Relaxed structures from a DFT study of these cases:
- interstitial I in NiAl (Pm-3m)
- a neutral Al vacancy in NiAl (Pm-3m); reconstructed, with one Ni atom moved from its own site to a site of Al
- I trapped at a vacancy of Al in NiAl (Pm-3m)
- a neutral Ni vacancy in NiAl (Pm-3m)
- I trapped at a vacancy of Ni in NiAl (Pm-3m)
- I migration by the interstitial mechanism in NiAl (Pm-3m); at rest I takes a site of Al and pushes that atom out

They can include metastable forms, forms that only their symmetry keeps from distorting, and reference structures, such as a clean host or a free molecule. Many lattices were held, and may come from another functional. Learned potentials proposed many of the starting structures, and made any amorphous part.

A supercell (53 Al, 1 I and 54 Ni atoms), relaxed in r2SCAN:
108
Lattice="8.5857 0 8.5857 0 8.5857 8.5857 -8.5857 0 8.5857" pbc="T T T"
Al -1.534 1.431 4.293
I 1.431 1.432 4.291
Ni -0.065 2.923 5.786
Al -4.296 1.431 7.155
Al -1.442 1.432 7.166
Al 4.303 1.432 7.166
Al -1.449 4.31 7.169
Al 1.43 4.302 7.163
Al 1.431 1.432 7.256
Ni -2.863 0.002 8.586
Ni 5.722 0.001 8.586
Ni -2.863 2.861 8.587
Ni -0.011 2.874 8.595
Ni 2.872 2.874 8.596
Ni 5.724 2.861 8.586
Ni -2.863 5.723 8.586
Ni 0.001 5.722 8.585
Ni 2.86 5.724 8.585
Al -7.157 1.43 9.916
Al -4.283 1.431 10.007
Al -1.428 1.431 10.017
Al 1.431 1.431 10.036
Al 4.289 1.431 10.017
Al 7.144 1.43 10.006
Al -4.277 4.31 10.002
Al -1.434 4.295 10.014
Al 1.431 4.29 10.017
Al 4.295 4.295 10.014
Al -1.449 7.137 10.001
Al 1.43 7.144 10.005
Ni -5.657 2.925 11.387
Ni -2.847 2.872 11.437
Ni -0.009 2.87 11.44
Ni 2.87 2.871 11.44
Ni 5.709 2.872 11.435
Ni -0.011 5.711 11.435
Ni 2.872 5.711 11.435
Ni -0.064 8.52 11.384
Ni -2.862 5.724 11.454
Ni 5.723 5.724 11.454
Al -4.19 1.43 12.88
Al -1.409 1.431 12.88
Al 1.43 1.431 12.88
Al 4.27 1.431 12.879
Al -4.283 4.303 12.88
Al -1.429 4.293 12.88
Al 1.43 4.271 12.879
Al 4.292 4.293 12.879
Al 7.145 4.302 12.879
Al -7.156 4.394 12.879
Al -1.44 7.146 12.879
Al 1.43 7.052 12.878
Al 4.302 7.146 12.879
Al -4.293 7.155 12.879
Ni -2.847 2.873 14.323
Ni -0.008 2.87 14.32
Ni 2.869 2.871 14.319
Ni 5.708 2.872 14.322
Ni -5.714 5.736 14.322
Ni -2.861 5.724 14.304
Ni -0.009 5.713 14.322
Ni 2.87 5.712 14.322
Ni 5.723 5.723 14.304
Ni 8.575 5.737 14.322
Ni -5.716 8.576 14.319
Ni -2.875 8.576 14.322
Ni 5.736 8.576 14.323
Ni -5.656 2.927 14.374
Ni -0.065 8.524 14.376
Ni 2.927 8.523 14.376
Al -1.428 1.431 15.741
Al 1.43 1.43 15.722
Al -1.433 4.296 15.744
Al 1.431 4.291 15.741
Al 4.293 4.295 15.744
Al -7.156 7.157 15.74
Al -4.29 7.152 15.743
Al 7.151 7.152 15.744
Al -4.275 4.311 15.756
Al -1.448 7.138 15.757
Al 1.431 7.147 15.751
Al 4.31 7.137 15.756
Ni -0.011 2.874 17.162
Ni 2.872 2.873 17.163
Ni -2.862 5.724 17.172
Ni 0.002 5.724 17.172
Ni 2.859 5.724 17.173
Ni -5.712 8.574 17.161
Ni -0.012 8.575 17.182
Ni 2.875 8.574 17.183
Ni 8.572 8.573 17.161
Al -1.448 4.311 18.588
Al 1.43 4.302 18.595
Al -4.275 7.138 18.588
Al -1.433 7.153 18.6
Al 1.43 7.158 18.603
Al 4.295 7.152 18.601
Ni -0.068 2.923 19.97
Ni -0.01 5.737 20.022
Ni 2.871 5.736 20.023
Ni -5.662 8.52 19.969
Ni -2.849 8.576 20.022
Ni -0.009 8.577 20.026
Ni 2.869 8.577 20.025
Ni 5.711 8.576 20.021
Al -1.432 7.155 21.465
Al 1.43 7.176 21.465
Ni -0.01 8.576 22.904

A supercell (54 Al, 1 I and 53 Ni atoms), relaxed in r2SCAN:
108
Lattice="8.5857 0 8.5857 0 8.5857 8.5857 -8.5857 0 8.5857" pbc="T T T"
Ni -2.852 0 2.857
Ni 0.001 0 2.894
Ni 2.852 0 2.854
Ni 0.001 2.851 2.854
Al -1.433 1.433 4.317
Al 1.434 1.433 4.316
Ni -5.734 0 5.733
Ni -2.861 0 5.724
Ni 0.002 0.001 5.741
Ni 2.863 0 5.723
Ni 0.001 2.863 5.722
Al -4.267 1.434 7.151
Al -1.427 1.429 7.157
Al 1.43 1.429 7.157
Al 4.268 1.434 7.151
Al -1.433 4.268 7.151
Al 1.434 4.268 7.151
Ni -5.684 0.001 8.587
Ni -2.848 0.001 8.586
Ni 0.002 0.003 8.586
Ni 2.849 0.001 8.586
Ni 5.685 0 8.586
Ni 0.001 2.85 8.586
Ni -5.732 2.854 8.587
Ni -2.865 2.866 8.586
Ni 2.867 2.866 8.586
Ni 5.733 2.854 8.586
Ni -2.855 5.731 8.586
Ni 0 5.687 8.584
Ni 2.856 5.731 8.586
Al -4.266 1.434 10.021
Al -1.427 1.429 10.015
Al 1.429 1.43 10.015
Al 4.268 1.434 10.021
Al -4.292 4.293 10.004
Al -1.433 4.268 10.02
Al 1.434 4.268 10.021
Al 4.294 4.293 10.004
Al 1.566 7.02 10.149
Al -7.018 1.566 10.151
Al 7.02 1.565 10.15
Al -1.566 7.021 10.151
Ni -2.861 0 11.448
Ni 0.001 0.002 11.431
Ni 2.862 0.001 11.449
Ni 0 2.863 11.449
Ni 0 5.734 11.44
Ni -5.666 2.919 11.504
Ni -2.865 2.867 11.453
Ni 2.866 2.866 11.453
Ni 5.669 2.918 11.503
Ni -5.719 5.721 11.454
Ni -2.917 5.669 11.503
Ni 2.919 5.668 11.502
Ni 5.721 5.72 11.453
Al -4.292 1.417 12.879
Al -1.433 1.433 12.856
Al 1.434 1.434 12.856
Al 4.293 1.417 12.88
Al -7.169 4.293 12.879
Al -4.292 4.294 12.879
Al -1.416 4.294 12.879
Al 1.417 4.293 12.879
Al 4.294 4.293 12.878
Al 7.17 4.293 12.878
Al -4.293 7.17 12.88
Al -1.432 7.153 12.903
Al 1.433 7.153 12.902
Al 4.294 7.17 12.878
Ni -2.851 0 14.317
Ni 0 0 14.278
Ni -5.719 2.867 14.304
Ni -2.917 2.919 14.255
Ni 0 2.853 14.318
Ni 2.919 2.919 14.255
Ni 5.721 2.866 14.305
Ni -8.584 5.733 14.317
Ni -5.667 5.668 14.255
Ni -2.865 5.721 14.305
Ni 0.001 5.724 14.31
Ni 2.866 5.721 14.304
Ni 5.668 5.668 14.255
Al -1.566 1.566 15.608
Al 1.567 1.567 15.607
Al -7.019 7.02 15.608
Al 7.02 7.019 15.607
Al -1.433 4.319 15.737
Al 1.434 4.319 15.737
Al -4.267 7.153 15.737
Al -1.426 7.159 15.743
Al 1.429 7.158 15.743
Al 4.268 7.152 15.737
Al -4.292 4.293 15.755
Al 4.293 4.293 15.754
I 0 0.002 17.17
Ni 0.001 2.901 17.173
Ni -2.864 5.721 17.172
Ni 0.001 5.737 17.172
Ni 2.866 5.721 17.172
Al -1.433 4.319 18.607
Al 1.434 4.319 18.607
Al -4.266 7.152 18.607
Al -1.427 7.159 18.6
Al 1.429 7.158 18.601
Al 4.268 7.153 18.607
Ni 0.001 5.724 20.034
Al -1.432 7.153 21.441
Al 1.433 7.153 21.441
